Task: estimate the PET-OMAD-S (machine-learned potential) result for Ti6CuRhPt4 [No. 65].
Answer: volume per atom 14.7 Å3/atom

Q: What does r2SCANh give for C5H4N2S2 [P21/m]?
A: The computed band gap E_g is 1.41 eV.

Task: estimate the MACE-MPA-0 (machine-learned potential) result for Y3SiN [Cmcm].
Answer: formation enthalpy -1.03 eV atom⁻¹

Task: estimate the DFT-LDA result for niobium monotelluride [No. 194].
Answer: DOS within ~0.2 eV of E_F 0.703 states/eV per atom and mean Fermi speed 4.651 10⁵ m/s

Q: What does rVV10 give for C4H12Si [No. 62] (pressurized to 8 GPa)?
A: The electron effective mass is 0.61 m₀.

Q: What does DFT (PBEsol) give for ordered Cd0.125Zn0.875S0.875Se0.125 [No. 156]?
A: The onset of the high-absorption region (α ≥ 10/μm) is 3.071 eV, the spectral reflectance at 589 nm is 22.96 %, the index of refraction n for 589 nm light is 2.833, the k (589 nm) is 0.135, the index of refraction n for 193 nm light is 2.226 and the k (193 nm) is 2.194.

Q: What does HSE06 hybrid DFT give for PuIr3B2 [P6/mmm]?
A: The total magnetic moment per atom is 0.90 μ_B/atom.

Task: estimate the HSE06 hybrid DFT result for silicon(IV) oxide [No. 182] (-2.4% strain along the [11-20] axis, no transverse cell relaxation) (remark: doubtful: the cells may differ in a second way, such as a distortion that only some of them made, so their differences needn't come from the stated change).
Answer: hole effective mass (harmonic mean over directions) 1.879 m₀, E_strain 1.807 meV per atom and stress along the uniaxial loading direction (positive for tension) -1.411 GPa

Task: estimate the r2SCAN meta-GGA result for 2H delafossite copper(I) chromite (-0.75% (0001) biaxial strain).
Answer: total magnetic moment per atom 0.75 μ_B/atom

Task: estimate the r2SCAN meta-GGA result for MgBeZn2Te4 [No. 156].
Answer: hole effective mass (harmonic mean over directions) 0.363 m₀

Task: estimate the WC result for K2TeCl4Br2 [I4/mmm] (remark: doubtful: it includes the strain energy of another functional's geometry).
Answer: formation enthalpy -1.25 eV atom⁻¹

Q: What does r2SCAN meta-GGA give for tungsten diphosphide [No. 36] (shear strain of +4.5% between the [001] and [100] directions)?
A: The DOS within ~0.2 eV of E_F is 0.168 states/eV per atom, the E_strain is 15.36 meV per atom and the shear stress σ_s is 7.338 GPa.

Q: What does TM give for PtCoSn [No. 12] (using the PtCoGa cell parameters)?
A: The computed band gap E_g is 0.00 eV.

Q: What does rev-vdW-DF2 give for SnZnSe2 [P3m1] (remark: doubtful: the gap is so narrow that the bands may be inverted)?
A: The electron effective mass is 0.07 m₀.

Task: estimate the DFT (PBEsol) result for Pt5Ni4Co [No. 123] (shear strain of +5.4% between the [110] and [001] directions).
Answer: total magnetic moment per atom 0.58 μ_B/atom

Task: estimate the r2SCAN meta-GGA result for HfTiNbGa [No. 99].
Answer: K_0 128 GPa

Q: What does r2SCAN meta-GGA give for Sc4In3N7 [No. 139] (-1% (001) biaxial strain)?
A: The cell length a is 3.203 Å, the c is 32.39 Å, the D_calc is 6.221 g/cc, the average nearest-neighbor distance is 2.240 Å, the shortest Sc nearest-neighbour distance is 2.221 Å and the longest Sc–neighbour distance in the first coordination sphere is 2.321 Å.

Q: What does r2SCAN meta-GGA give for lanthanum orthotantalate [No. 61] ((001) in-plane biaxial strain of +2.4%, no out-of-plane cell relaxation)?
A: The electron effective mass is 0.88 m₀.

Q: What does r2SCAN meta-GGA give for Ti8Ni3Ag [No. 123]?
A: The elastic stiffness constant C33 is 169.7 GPa, the elastic stiffness constant C44 is 78.63 GPa, the ν_H is 0.317, the polycrystalline longitudinal sound velocity is 6.013 km/s, the transverse elastic wave velocity in the polycrystal is 3.114 km/s and the Debye temperature (elastic) is 419.7 K.

Q: What does PET-OMat-S (machine-learned potential) give for TaNbCo5Ni [No. 123] (remark: without LO-TO splitting)?
A: The maximum zone-center phonon frequency (no LO-TO splitting) is 245 cm^-1.

Q: What does PET-OMat-S (machine-learned potential) give for TiMoAs2 [No. 26] (+2% strain along the [001] axis, no transverse cell relaxation)?
A: The E_strain is 4.611 meV per atom and the stress along the uniaxial loading direction (positive for tension) is 4.214 GPa.

Task: estimate the DFT-LDA result for BiAs5Se6Te3 [No. 156].
Answer: computed lowest direct bandgap 0.302 eV

Q: What does HSE06 hybrid DFT give for Pb4GeS2Se3 [No. 166]?
A: The K_0 is 55 GPa.

Q: What does DFT (PBEsol) give for Pr2PdZnO6 [No. 148]?
A: The D_calc is 7.673 g/cc, the average nearest-neighbor distance is 2.069 Å, the cell length a is 5.634 Å, the c is 12.98 Å and the ⟨d⟩ from the Pr site to its 3 NNs is 2.256 Å.